{"compound": "Cl-terminated Si(001)-(2×1) with rebonded SB steps", "system": "reaction Si2H6(g) + Cl* → SiH3* + SiH3Cl(g) (exchange with a surface group; the two bonds swap partners) at a surface Si atom that is rebonded to a step, cell cross-section 4.73 nm² parallel to the surface", "method": "transition-state theory on HSE06-D3(BJ)//r²SCAN+rVV10 with a ωB97M-V cluster correction", "remark": "not checked against measurements", "log10 r (r in s⁻¹ per free site), from the gas phase at 1 Torr and 400 °C": -13.4, "log10 r (r in s⁻¹ per free site), from the gas phase at 1 Torr and 600 °C": -9.9, "log10 r (r in s⁻¹ per free site), from the gas phase at 1 Torr and 800 °C": -7.6, "log10 r (r in s⁻¹ per free site), from the gas phase at 1 Torr and 1000 °C": -6.1, "log k (base 10, s⁻¹) referenced to the adsorbed state, T = 400 °C": -5.5, "log k (base 10, s⁻¹) referenced to the adsorbed state, T = 600 °C": -1.6}